Compound; System; Theory; Remark; Distance from I to the nearest surface Cu atom [Å]; Distance from I to the farthest surface Cu atom bonded to it [Å]; Height above the topmost non-hydrogen atom of the adsorbate-free surface [Å]
bare Cu(100); "I atom (bonded to 4 Cu of the surface; one of 2 alike) of reacted SiH2I2 (split into SiH2 (on Cu) and 2 × I (on Cu)), coverage 0.99 per nm²"; r2SCAN+rVV10; other products may be lower; 2.60; 2.83; 2.1